DFT results

According to r2SCAN meta-GGA, Mg$_{6}$ZnGa [No. 139] has a resistivity–mean free path product along the worst axis of 10.1 ×10⁻¹⁶ Ω m².
According to r2SCAN meta-GGA, YCrOSe2 [C2/m] has a resistivity–mean free path product along the worst axis of 793 ×10⁻¹⁶ Ω m².
According to r2SCAN meta-GGA, Ba$_{9}$Sn$_{3}$N$_{2}$ [No. 164] has a resistivity–mean free path product along the worst axis of 250 ×10⁻¹⁶ Ω m².
At the r2SCAN meta-GGA level, BaSrAu10 [Pmmm] shows a resistivity–mean free path product along the worst axis of 20.4 ×10⁻¹⁶ Ω m².